DFT results

Within r2SCAN meta-GGA, NiPt (P4/nmm) is found to have a G of 92.5 GPa, an elastic modulus (E) of 246 GPa, a Poisson's coefficient ν of 0.33, a mass density of 16.1 g/cc, a bulk modulus of 238 GPa and an A$_U$ of 0.78.

Within r2SCAN meta-GGA, Al4 Ir5 Mo1 (P4/mmm) is found to have a G of 153 GPa, an elastic modulus (E) of 387 GPa, a Poisson's coefficient ν of 0.26, a mass density of 14.2 g/cc, a bulk modulus of 268 GPa and an A$_U$ of 0.14.

Within r2SCAN meta-GGA, Ca5 Zn2 (C2/c) is found to have a G of 9.8 GPa, an elastic modulus (E) of 26.0 GPa, a Poisson's coefficient ν of 0.32, a mass density of 2.36 g/cc, a bulk modulus of 24.4 GPa and an A$_U$ of 0.56.

F7 K1 O4 Re2 (P2/c) was studied in r2SCAN+rVV10, where its G equals 14.5 GPa, its elastic modulus (E) equals 35.7 GPa, its Poisson's coefficient ν equals 0.23, its mass density equals 5.27 g/cc, its bulk modulus equals 22.0 GPa and its A$_U$ equals 0.14.

Ba1 Mn2 Sn2 (I4/mmm) was studied in r2SCAN meta-GGA, where its G equals 30.6 GPa, its elastic modulus (E) equals 75.9 GPa, its Poisson's coefficient ν equals 0.24, its mass density equals 6.05 g/cc, its bulk modulus equals 48.7 GPa and its A$_U$ equals 0.17.

Within r2SCAN meta-GGA, Ir1 Mo1 Si1 V1 (F-43m) is found to have a G of 111 GPa, an elastic modulus (E) of 293 GPa, a Poisson's coefficient ν of 0.32, a mass density of 11.3 g/cc, a bulk modulus of 273 GPa and an A$_U$ of 0.10.

As1 Cu1 Mg1 (Pnma) was studied in r2SCAN meta-GGA, where its G equals 40.7 GPa, its elastic modulus (E) equals 106 GPa, its Poisson's coefficient ν equals 0.30, its mass density equals 5.53 g/cc, its bulk modulus equals 86.8 GPa and its A$_U$ equals 0.55.

Y4Rh3Cu (P4/mmm) was studied in r2SCAN meta-GGA, where its G equals 33.3 GPa, its elastic modulus (E) equals 90.3 GPa, its Poisson's coefficient ν equals 0.35, its mass density equals 7.50 g/cc, its bulk modulus equals 104 GPa and its A$_U$ equals 0.06.